Simulation summary

crystal, case, functional, remark, result
polar Pca2₁ phase of ZrO2 with 12.5 cat.% Dy and compensating vacancies on 3.12% of O sites, "unstressed, one Zr28Dy4O62 special quasi-random structure, single-domain, long axis labelled 1, positive 3 along the polarization relative to the fluorite parent phase", LDA, not checked against measurements; a more distorted form of the stress-free polar phase is lower, elastic constant C11 336 GPa; elastic constant C22 374 GPa; elastic constant C33 384 GPa; elastic constant C23 143 GPa; elastic constant C13 135 GPa; elastic constant C12 157 GPa
wurtzite-type GaN with calcium substituted on 12.5% and titanium on 12.5% of the cation sites, "zero stress, one Ga36Ca6Ti6N48 special quasirandom structure (SQS), single-domain", LDA, not checked against measurements, elastic constant C11 282 GPa; elastic constant C12 137 GPa; elastic constant C13 113 GPa; elastic constant C33 274 GPa; elastic constant C44 73 GPa
Mg-substituted wurtzite ZnO (58.3% cation-site substitution), "zero stress, one Mg28Zn20O48 special quasirandom structure (SQS), single-domain", r2SCAN+rVV10, not checked against measurements, elastic constant C11 206 GPa; elastic constant C12 117 GPa; elastic constant C13 105 GPa; elastic constant C33 173 GPa; elastic constant C44 49 GPa